CsRhS$_{2}$ [R3m] was studied in RPA@r²SCAN, where its heat of formation equals -0.92 eV/atom.
CdPb$_{3}$S$_{5}$Sn [R3m] was studied in DFT-HSE06, where its theoretical VBM–CBM gap equals 0.78 eV.
Within MS-PBEl, HgSeSi [P3m1] (P = 3 GPa) is found to have a density of states within about 0.2 eV of the Fermi energy of 0.288 states/eV per atom and a mean Fermi velocity ⟨v$_{F}$⟩ of 8.489 10⁵ m/s.
Within DFT-PBEsol, CrS$_{4}$V$_{2}$ [P-1] is found to have a density of states within about 0.4 eV of the Fermi energy of 0.584 states/eV per atom and a highest spin moment of any atom of 2.133 μ_B.
Within PBEsol0, CdHgSeTe [R3m] is found to have a theoretical lowest direct band-gap energy E$_{dir}$ of 0.639 eV.
MoO$_{5}$Zn$_{2}$ [C2] was studied in DFT-PBEsol, where its theoretical VBM–CBM gap equals 1.61 eV.
Within DFT-r2SCAN, CoNi$_{2}$PtSi$_{4}$ [Pm] (-2% axial strain in the [100] direction) is found to have a V/N of 12.5 Å^3/atom.
Within DFT-r2SCAN, CFeGaV [P-3m1] is found to have a softest optical mode frequency at q = 0 (negative if unstable) of 94.84 cm^-1.